Simulation summary

Formula, Space group, Case, Theory, Remark, A_iso(¹⁷⁷Hf) [MHz], ¹⁷⁷Hf anisotropic hyperfine parameter b (A∥ = a + 2b) [MHz]
HfO2, Pca21, "vacancy of Hf, charge -1, spin 1/2, about C1 symmetry, nucleus: Hf with 7 O at 2.05 to 2.31 Å, 4.16 Å from the atom with the most spin", r2SCAN on HSE06 geometries, the state is in doubt; the electron may be partly the host's own; the isotropic part lacks core polarization, 1.30, 0.26